Computed values

According to DFT (r2SCAN), the (100) face of LiAg3Cl4 (lithium silver chloride) (I-42m) (5.8 Å film) has a surface energy of 0.34 J/m2. At the DFT (LDA) level, the (100) face of AsHLi2Sr (Cmcm) (4.2 Å film) (remark: doubtful: it includes the strain energy of another functional's geometry) shows a surface energy of 0.75 J/m2. According to PET-MAD-S 1.6 (machine-learned potential), the (11-20) face of Ca-Ag-In-Ga compound Ca4Ag2InGa (R-3m) (5.2 Å film) has a surface energy of 0.65 J/m2. According to DFT (LDA), the (11-20) face of AsBi2S (R-3m) (8.0 Å film) (remark: doubtful: it includes the strain energy of another functional's geometry) has a surface energy of 0.49 J/m2. At the hybrid DFT (HSE06) level, the (001) face of Pd-Cu compound Pd4Cu5 (Immm) (10.6 Å film) (remark: doubtful: it includes the strain energy of another functional's geometry) shows a surface energy of 1.55 J/m2. At the DFT (r2SCAN) level, the (001) face of Ir2NiO6 (iridium nickel oxide) (P42/mnm) (18.5 Å film) (remark: doubtful: it includes the strain energy of another functional's geometry) shows a surface energy of 2.67 J/m2. At the PET-OMAD-S (machine-learned potential) level, the (010) surface of Al6PAs5 (Cm) (18.0 Å film) shows a surface energy of 0.78 J/m2. According to DFT (PBEsol), the (110) face of GeTe2 (I-42d) (20.5 Å film) has a surface energy of 0.33 J/m2. According to DFT (r2SCAN), the (10-10) face of La-Ir-Pd-Sn compound La3IrPd2Sn3 (P-62m) (19.6 Å film) has a surface energy of 1.08 J/m2. At the DFT (r2SCAN) level, the (100) face of Sr-Ta-Ir-Al compound SrTaIr2Al (I-4m2) (8.4 Å film) shows a surface energy of 1.58 J/m2. At the DFT (PBEsol) level, the (110) face of Zr-Ru-Pd compound Zr2RuPd (P4/mmm) (9.1 Å film) shows a surface energy of 1.72 J/m2. At the HISS level, the (11-20) face of Ta4GaAlC2 (tantalum gallium aluminum carbide) (P-6m2) (7.7 Å film) (remark: doubtful: it includes the strain energy of another functional's geometry) shows a surface energy of 3.06 J/m2. According to hybrid DFT (HSE06), the (101) face of scheelite GeO4Zr (4.4 Å film) has a surface energy of 1.06 J/m2. At the DFT (LDA) level, the (010) face of BaAgF6 (barium silver fluoride) (C2/m) (11.5 Å film) (remark: doubtful) shows a surface energy of 0.41 J/m2. At the PET-OMAD-S (machine-learned potential) level, the (100) face of BCu2Se3 (Cmc21) (11.0 Å film) shows a surface energy of 0.37 J/m2. According to DFT (r2SCAN), the (100) face of Cr-Rh compound Cr3Rh4 (I4/mmm) (3.9 Å film) has a surface energy of 2.64 J/m2. According to r²SCAN+rVV10, the (0001) surface of MnFe2Ni2 (R-3m) (4.0 Å film) has a surface energy of 2.34 J/m2. At the HISS level, the (100) surface of ZnIn2GeN4 (I-42m) (11.9 Å film) (remark: doubtful: it includes the strain energy of another functional's geometry) shows a surface energy of 2.84 J/m2. According to DFT (PBEsol), the (110) surface of Ga2SnTe (I-42d) (13.1 Å film) has a surface energy of 0.49 J/m2. According to WC, the (11-20) surface of CdZn2S2Te (P3m1) (10.2 Å film) (remark: doubtful: it includes the strain energy of another functional's geometry) has a surface energy of 0.37 J/m2. According to AM05, the (10-10) face of Lu-Cu-In compound LuCuIn (P-62m) (18.9 Å film) (remark: doubtful: it includes the strain energy of another functional's geometry) has a surface energy of 1.70 J/m2. According to PET-MAD-S 1.6 (machine-learned potential), the (11-20) face of AsAuN2V4 (P-6m2) (7.5 Å film) has a surface energy of 1.77 J/m2. At the DFT (r2SCAN) level, the (110) face of HfFe2Ge (hafnium iron germanide) (Fm-3m) (4.2 Å film) (remark: doubtful) shows a surface energy of 1.64 J/m2. At the hybrid DFT (HSE06) level, the (11-20) face of BaBi2O6 (barium bismuth oxide) (P-31m) (5.6 Å film) shows a surface energy of 0.79 J/m2. According to WC, the (101) face of Cl6Rb2Te (I4/m) (17.7 Å film) (remark: doubtful: it includes the strain energy of another functional's geometry) has a surface energy of 0.04 J/m2. According to DFT (r2SCAN), the (100) face of Ca-In-Bi compound Ca2In2Bi3 (C2/m) (8.1 Å film) has a surface energy of 0.50 J/m2. At the DFT (PBEsol) level, the (001) face of Mg-Au-Al compound MgAu8Al2 (C2/m) (12.4 Å film) shows a surface energy of 1.17 J/m2. According to DFT (PBEsol), the (100) surface of Ga3N2P (C2) (10.1 Å film) has a surface energy of 0.97 J/m2. According to r²SCAN+D3(BJ), the (100) face of orthorhombic perovskite AlO3Sc (10.4 Å film) has a surface energy of 2.12 J/m2. According to mBEEF, the (10-10) surface of AlNbC2 (R-3m) (9.0 Å film) (remark: doubtful: it includes the strain energy of another functional's geometry) has a surface energy of 2.90 J/m2. At the r²SCAN+D4 level, the (010) face of As2GaIn3N2 (Cm) (7.7 Å film) (remark: doubtful: it includes the strain energy of another functional's geometry) shows a surface energy of 0.79 J/m2. At the DFT (PBEsol) level, the (11-20) surface of AuAg (P-6m2) (8.6 Å film) shows a surface energy of 1.21 J/m2.